Calculated properties

1. Ag7Al (space group Fmmm), +1.5% shear strain between [010] and [100]: DFT (r2SCAN) density of states within about 0.2 eV of the Fermi level 0.272 states/eV per atom, energy relative to the unstrained cell 0.581 meV/atom, shear stress 0.747 GPa
2. Mo₂RuCo₅ (space group #38): DFT (LDA) density of states within about 0.2 eV of the Fermi level 0.946 states/eV per atom
3. MgCoIrSn (space group F-43m), +3% biaxial strain in the (110) plane: WC density of states within about 0.2 eV of the Fermi level 0.479 states/eV per atom, mean Fermi velocity 3.871 10⁵ m/s, spin polarisation near the Fermi level 33.64 %, largest spin moment on one atom 0.376 μB
4. La3RhTe2 (space group I4/mmm), on the lattice of La3RhSe2: AM05 density of states within about 0.2 eV of the Fermi level 0.844 states/eV per atom
5. Nb₂Fe₇ (space group #12), in the Hf₂Fe₇ lattice: DFT (r2SCAN) density of states within about 0.2 eV of the Fermi level 0.854 states/eV per atom, spin polarisation near the Fermi level -29.00 %, largest spin moment on one atom 2.576 μB
6. CaCu₆Ga₂ (space group #123), in the CaCu₆Si₂ lattice: WC density of states within about 0.2 eV of the Fermi level 0.352 states/eV per atom
7. A15 Cr₃Rh, (001) plane strained biaxially by +0.5%: r2SCAN-L density of states within about 0.2 eV of the Fermi level 1.663 states/eV per atom, energy relative to the unstrained cell 0.848 meV/atom, mean in-plane stress, positive in tension 2.339 GPa
8. TiCu₂Al₄ (space group #166), in the TiPt₂Al₄ lattice: TM density of states within about 0.2 eV of the Fermi level 0.377 states/eV per atom
9. PbNiBiF (space group #129), +0.75% strain applied along the [001] axis: DFT (LDA) (remark: doubtful: the k-mesh, or the interpolation on it, may be too coarse) density of states within about 0.2 eV of the Fermi level 0.633 states/eV per atom
10. Hf₂Ir₂Co₂GaAl (space group #115): TM density of states within about 0.2 eV of the Fermi level 0.270 states/eV per atom, spin polarisation near the Fermi level 99.41 %, largest spin moment on one atom 1.070 μB
11. Sr2AuSn (space group Amm2): mBEEF density of states within about 0.2 eV of the Fermi level 0.648 states/eV per atom, mean Fermi velocity 3.569 10⁵ m/s
12. Co₂Pd₃Fe (space group #25): DFT (r2SCAN) density of states within about 0.2 eV of the Fermi level 0.806 states/eV per atom, spin polarisation near the Fermi level -68.62 %, largest spin moment on one atom 3.255 μB